In-Ga-Zn oxide (amorphous, 1:4:1 metal atomic ratio), O atom (bonded to 1 In, 1 Ga and 1 Zn; 2.66 Å from the defect) at interstitial H (charge -1; as H on metal; nearest metals In at 1.8 Å, Ga at 2.2 Å, Ga at 2.5 Å, Ga at 2.7 Å and In at 2.8 Å)
functional: HSE06 on r2SCAN geometries
remark: such values missed their lab check; a learned potential made the glass; usually not the lowest form at this charge; includes a lasting rearrangement of the glass
¹⁷O quadrupolar coupling constant C_Q: 4.65 MHz

the aqueous cleavage of the Si-N bond of Si(NHSiH3)2(OH)-NHSiH3 (a cluster model of silicon nitride) by H3PO4 with H3O⁺, 3 further explicit waters, etchant at 1 mol/L, its parts already together, associative path
functional: ωB97M-V/SMD//B3LYP-D4
remark: this method missed its lab check
G_rel of the reactant complex (RC) at 25 °C, with the infinitely separated reactants set to zero: 18.0 kJ/mol
free energy of the Si–O bond-forming transition state TS1 relative to the isolated reactants at 25 °C: 43.9 kJ/mol
Gibbs free energy of the first intermediate (adduct) relative to the separated reactants at 25 °C: 20.4 kJ/mol
free energy of intermediate 2 (an adduct) with respect to the isolated reactants at 25 °C: -1.0 kJ/mol
relative free energy of the second transition structure (H transfer) at 25 °C, with the sum of the isolated reactants set to zero: 8.3 kJ/mol
relative Gibbs energy of intermediate 3 (adduct, 25 °C, separated reactants = 0): -1.6 kJ/mol

sapphire (Al2O3), substitutional germanium on the aluminum site neighboring a vacancy on the oxygen sublattice, spin state with total moment 0 μB for defect charge +1 and 1 μB for defect charge 0
functional: DD-r2SCAN
generalized coordinate change ΔQ, charge states +1/0: 2.02 amu^½ Å
largest single-atom relaxation between charge states +1 and 0: 0.19 Å

perfect crystal of L12 Al3Sc, (210) planes pulled apart along their normal at 0 K, in-plane lattice constrained, no shear, smallest repeat cell with slip ruled out, positive for tension
functional: RPBE
stress along the loading direction at 33.75% strain: 14.5 GPa
stress along the loading direction at 34.5% strain: 14.5 GPa
stress along the loading direction at 36% strain: 14.3 GPa
stress along the loading direction at 39% strain: 13.8 GPa
stress along the loading direction at 42% strain: 13.3 GPa

the reaction CH3NC(CH3)NCH2* → CH3CNCH3* + CH2N* on Al-terminated Ni2Al3(10-11)
functional: harmonic transition-state theory on RPBE//rev-vdW-DF2
remark: a much lower path may exist
200 °C forward rate constant, log10(k/s⁻¹): -3.7
300 °C forward rate constant, log10(k/s⁻¹): -0.8
400 °C forward rate constant, log10(k/s⁻¹): 1.2
log10(k_rev/s⁻¹) at 300 °C, per site at unit coverages: -0.9
log10 of the reaction probability per incident gas molecule at 300 °C: 0.0

substitutional indium (In_Hf) near the interface in an amorphous HfO2-on-In3GaZn2O8 stack, both layers amorphous, site in the amorphous HfO2 film, 0.7 Å off interface 2, CN = 8 (O)
functional: hybrid DFT (HSE06)
remark: one site in one model; shallow levels aren't counted; includes a wider rearrangement of the stack
stable charge state q at EF = EV (amorphous In3GaZn2O8): 1 e
equilibrium defect charge in the n-type limit, EF = EC of amorphous In3GaZn2O8: -1 e

O vacancy at the 180° domain wall on (010) in polar orthorhombic (Pca2₁) HfO2, with the tetragonal pattern kept and the polar layers in register, at +1% biaxial strain across the polar axis, charge +2, defect at (0.25, 0.75, 0.25) of the non-polar parent's cell, 3-fold O site, one defect per 53 Å² of wall
functional: LDA on r2SCAN+rVV10 geometries
remark: not checked against measurements; the wall slides freely from some places; the wall is held partway through a step, so it depends on the defects' spacing; uncorrected for its images' field, which can attract the wall
defect binding energy at the domain wall, where positive values favor binding: 0.569 eV

amorphous InGaZnO4 (cooled at 3 K/ps), O atom (bonded to 3 In and 1 Zn; 3.50 Å from the defect) at an O vacancy holding one H (charge -1; as H on metal; the missing O was bonded to 1 In, 1 Ga and 1 Zn; nearest metals Ga at 1.6 Å, In at 1.9 Å, Zn at 1.9 Å, Ga at 3.2 Å and In at 3.5 Å)
functional: DFT (r2SCAN)
remark: not checked against measurements; a learned potential made the glass; metals trap two of the electrons, and in HSE06 such forms are almost never as stable as charge +1; includes a lasting rearrangement of the glass; without the cell's charged background, about 0.2 eV higher per unit of positive charge; with the core hole its sign may differ
initial-state ΔBE(O 1s) vs. the O mean in the defect-free film: -0.28 eV
ΔEB(O 1s, initial state) with respect to the same site in the defect-free cell: -0.30 eV